Computed values

[PBEsol] tetragonal CuBiSeO (P4/nmm) (remark: without LO-TO splitting): ω_max(Γ) = 416 1/cm
[PET-MAD-S 1.6 (machine-learned potential)] trigonal ordered Ga₁.₅Al₁.₅NSb₂ (P3m1) (remark: without LO-TO splitting): ω_max(Γ) = 714 1/cm
[HSE06] WRu2Ge (P4/mmm) (remark: without LO-TO splitting): ω_max(Γ) = 239 1/cm
[PBEsol] K2RbNbO4 (I-4) (remark: without LO-TO splitting): ω_max(Γ) = 799 1/cm